Calculated properties

Compound	Space group	System	Method	Calculated electronic band gap [eV]
Hf3CoGa3	C2/m	(001) surface, 12.4 Å film	DFT (r2SCAN)	0.00
YW₄Cu₃O₁₂ (yttrium tungsten copper oxide)	Im-3, no. 204	-	hybrid DFT (HSE06)	0.00
PtSSe	Cm, no. 8	nanosheet, 2 ML	HSE06+D3	1.36
Ga₂Se₂Te	I4₁md, no. 109	-	DFT-PBEsol	1.57
ScZrRuAg	P4mm	(110) surface, 6.7 Å film	HSEsol+SOC	0.00
Ca₄LaSe₅ (calcium lanthanum selenide)	-	(001)-oriented film, roughly 15 Å in thickness, corresponding to a {100} face of the cubic parent	DFT (r2SCAN)	0.00
Sc₃Zn₄Si₂ (scandium zinc silicide)	P-62m, no. 189	(10-10) facet, 22.2 Å thick	HISS	0.00
HfTe	P4/nmm	sheet, 1 layer	r2SCAN+D3(BJ)	0.00
Ta₄Ru intermetallic	I4/m, no. 87	(110) facet, 5.1 Å thick	hybrid DFT (HSE06)	0.00
CsAuH₃ (cesium gold hydride)	I4/mmm, no. 139	(100) facet, 9.3 Å thick	hybrid DFT (HSE06)	4.09
(11-20) Nb₂CN surface	P6₃/mmc, no. 194	6.2 Å thick	hybrid DFT (HSE06)	0.00
YIr4Ga6	I-42m	-	hybrid DFT (HSE06)	0.00
MgZr₆Bi₂ intermetallic	P-62m, no. 189	(10-10) facet, 13.5 Å thick	DFT (LDA)	0.00
TiRhSi (titanium rhodium silicide)	-	(100)-oriented film, t ≈ 12 Å, outermost Ti atoms replaced with Nb	hybrid DFT (HSE06)	0.00
Y4InSe2S	I4/mmm	-	HSEsol	0.00
Mg₂NiO₃ (magnesium nickel oxide)	P-3m1, no. 164	(11-20) facet, 6.0 Å thick	hybrid DFT (HSE06)	2.70
CuHfGeSi	P4/nmm, no. 129	-	hybrid DFT (HSE06)	0.00
Mg2RhAu	Fm-3m	(110) surface, 6.7 Å film	DFT (r2SCAN)	0.00
SnZrBr₆ (tin zirconium bromide)	C2/m, no. 12	-	rVV10	1.88
Rh₂NiAl₄ intermetallic	R-3m, no. 166	-	TASK	0.00
MnRu₅Ga₄ intermetallic	P4/mmm, no. 123	-	WC	0.00
TaHf₃Se₄Te₄	Cm, no. 8	nanosheet, 1 layer thick	rev-vdW-DF2	0.00
La2PtGa	P21/m	(100) surface, 17.1 Å film	hybrid DFT (HSE06)	0.00
Ga₄HgSb₄Te	R3m, no. 160	-	r2SCAN+SOC	0.00